formula; space group; method; result
Mn2NiS4; Fd-3m, no. 227; r²SCAN; "density ρ 4.18 g/cc; energy relative to competing phases 3 meV/atom; atomization energy per atom 4.10 eV atom⁻¹; density of states at the Fermi level 0.36 per eV per atom"
Pd4Ni3; C2/m, no. 12; OFR2; "density ρ 10.97 g/cc; density of states at the Fermi level 1.36 per eV per atom"
Au4Mg4Ba5; C2/m, no. 12; r²SCAN; "density ρ 5.77 g/cc; energy relative to competing phases 17 meV/atom; atomization energy per atom 2.90 eV atom⁻¹; density of states at the Fermi level 0.71 per eV per atom"
TiIn7Cd8Cs8F48; P-1, no. 2; r²SCAN; "density ρ 4.80 g/cc; energy relative to competing phases 17 meV/atom; atomization energy per atom 3.92 eV atom⁻¹"